Within DFT (r2SCAN), B on Si's site next to interstitial H in Si2N2O [Cmc21] (charge 0, C1 symmetry, atom: the defect's H, with 1 O as neighbours) is found to have an on-site force constant along the stiffest axis (all other atoms fixed) of 50.3 eV/Å², a self-force constant along the middle principal axis with the rest of the lattice frozen of 2.64 eV/Å², a self-force constant along the softest principal axis with the rest of the lattice frozen of 0.37 eV/Å² and an EZP(H) − EZP(D) in the harmonic approximation of 85 meV. An O atom (bonded to 2 Ga and 1 Zn; 3.18 Å from the defect) at an O vacancy holding one H (charge -1; as H on metal; the missing O was bonded to 1 In, 1 Ga and 1 Zn; nearest metals Ga at 1.4 Å, In at 1.7 Å, Zn at 2.2 Å, Zn at 3.3 Å and In at 3.5 Å) in InGaZnO4 in the amorphous state was studied in DFT (r2SCAN) (remark: such values missed their lab check; a learned potential made the glass; metals trap two of the electrons, and in HSE06 such forms are almost never as stable as charge +1), where its ¹⁷O QCC (C_Q) equals 3.95 MHz and its quadrupolar asymmetry parameter ηQ equals 0.55. A lithium interstitial in titanium disilicide (TiSi2) [Fddd] was studied in PBEsol on r2SCAN geometries (remark: not checked against measurements), where its solution energy of Li relative to bulk Li equals 2.47 eV. a 5-layer stack of WSe2 in AbA BcB CaC BcB CbC stacking (site letters run upward through the stack, cations lowercase and anions uppercase) was studied in rev-vdW-DF2 with spin-orbit coupling (remark: not checked against measurements), where its conduction band minimum at 0.56 of the way along Γ–K relative to the top vacuum level equals -4.104 eV, its fraction of the CBM probability density in layer 1 from the bottom equals 19 %, its fraction of the CBM probability density in layer 2 from the bottom equals 29 %, its fraction of the CBM probability density in layer 3 from the bottom equals 24 %, its fraction of the CBM probability density in layer 4 from the bottom equals 23 % and its fraction of the CBM probability density in layer 5 from the bottom equals 5 %. Within DFT (r2SCAN), an O atom (bonded to 1 In, 1 Ga and 2 Zn; 2.83 Å from the defect) at an O vacancy (charge 0; the missing O was bonded to 1 In, 2 Ga and 1 Zn; nearest metals Ga at 1.5 Å, In at 1.9 Å, Zn at 2.0 Å, Ga at 2.4 Å and In at 3.2 Å) in In-Ga-Zn oxide (amorphous, 2:1:3 metal atomic ratio) (remark: not checked against measurements; a learned potential made the glass; with the core hole its sign may differ) is found to have an initial-state chemical shift of the O 1s binding energy from its mean in the defect-free film of 0.20 eV and an O 1s binding energy shift in the initial-state approximation, relative to the same atom without the defect of -0.10 eV. Within HISS, the V_O+H complex in a-InGaO with In:Ga = 2:1 (averaged over sites, EF = CBM, ½O2 and ½H2 references) (remark: a learned potential made the glass; not checked against measurements; some of its traps are shallow in r2SCAN, and may ionise in a larger cell) is found to have an E_f (q = -1) of 5.08 eV. Within ωB97M-V/SMD//B3LYP-D4, the aqueous oxidation of the Si-H bond of Si(SiH3)(SnH3)(OH)-H (a cluster model of SiGeSn) by peracetic acid (3 further explicit waters, etchant at 1 mol/L, multistep oxidation) (remark: this method missed its lab check) is found to have an electronic energy of the pre-reaction complex with respect to the separated reactants of -44.8 kJ/mol, an electronic energy of TS1 (Si–O bond formation and 2 H transfers) relative to the separated reactants of 9.4 kJ/mol, a relative electronic energy of the adduct intermediate (separated reactants set to zero) of 1.0 kJ/mol, an electronic energy of the second transition state relative to the separated reactants (H-O forms, Si-H breaks, O-O breaks and H transfer) of 57.2 kJ/mol and a ΔEel(separated reactants → product complex) of -485.7 kJ/mol. the monocation [Cu(C7H6N2)(H2O)2]⁺ in water solution (distorted T-shaped, singlet, ligand bound by 1 ring N, protonated at ring N; ligand, in any protonation state: benzimidazole) was studied in B3LYP-D4/C-PCM with no outer waters, where its maximum harmonic vibrational wavenumber equals 3838 cm^-1.